compound	space group	system	functional	remark	result
hafnium iridium boride HfIr3B4	P6_3/m, hexagonal	r2SCAN structure	HSE06 + Boltzmann transport with a constant mean free path	the same calculation in r2SCAN missed its lab check; so anisotropic that a polycrystal's value can lie far from the mean	ordinary Hall effect (OHE) coefficient in a weak a-axis magnetic field at 295 K (negative for electrons) -6.23 ×10⁻¹⁰ m³/C; low-field ordinary Hall coefficient R_H at 295 K for B ∥ c 1.38 ×10⁻¹⁰ m³/C; 295 K ordinary Hall coeff. (low field, avg. over directions, − for electrons, + for holes) -3.69 ×10⁻¹⁰ m³/C
CH3* → CH2* + H* step on the Si-terminated RhSi(011) slab (MnP prototype, axes b < a < c)	-	-	RPBE//rev-vdW-DF2	-	forward barrier E_a,fwd, referenced to the adsorbed reactant 1.49 eV